Formula, Space group, Theory, Heat of formation [eV atom⁻¹]
BaOs4Sb12 skutterudite, -, r2SCAN, -0.23
B4 Fe2 Mn1, #71, r2SCAN, -0.28
In1 Pd2 Se3, #164, r2SCAN, -0.46
Al1 K3 O3, #12, r2SCAN, -2.18
Ba4 S1 Se3, #139, r2SCAN+rVV10, -2.40
copper vanadium telluride (Cu3VTe4), #215, HSE06, -0.35
Ni3Pt2B2, C2/m, r2SCAN, -0.24
Zr3FeCo8, R3m, r2SCAN, -0.18
Cu1 K1 S1, #62, r2SCANh, -0.91
Ag2ZrTe3, C2/m, HSE06, -0.63
Ge1 O8 Ti3, #65, r2SCANh, -2.95
Bi2 Cl1 O4 Tm1, #123, r2SCAN+rVV10, -2.34
delafossite YCuO2, #166, r2SCAN, -2.60
barium pentatitanate (BaTi5O11), #14, r2SCAN, -3.37
In2 Mg1 Sc5, #38, r2SCAN, -0.34
molybdenum(III) oxide (Mo2O3), #12, r2SCAN, -1.77